CaY<sub>2</sub>O<sub>4</sub> (space group Fd-3m); DFT-r2SCAN; magnetic moment per atom: 0.00 μB/atom
B3 BeTe; DFT-HSE06; magnetic moment per atom: 0.00 μB/atom
Hf<sub>3</sub>Os (space group Pm-3m); DFT-PBE; magnetic moment per atom: 0.00 μB/atom
X2-Sc<sub>2</sub>SiO<sub>5</sub>; DFT-r2SCAN; magnetic moment per atom: 0.00 μB/atom
SrIr<sub>2</sub>Al<sub>4</sub> (space group I4/mcm); DFT-r2SCAN; magnetic moment per atom: 0.00 μB/atom
KCu<sub>4</sub>Te<sub>3</sub> (space group P4/mmm); r2SCAN+rVV10; magnetic moment per atom: 0.00 μB/atom
ZrAl<sub>4</sub> (space group Cmmm); DFT-r2SCAN; magnetic moment per atom: 0.00 μB/atom
ZnGa<sub>2</sub>ZrN<sub>4</sub> (space group P3m1); DFT-HSE06; magnetic moment per atom: 0.00 μB/atom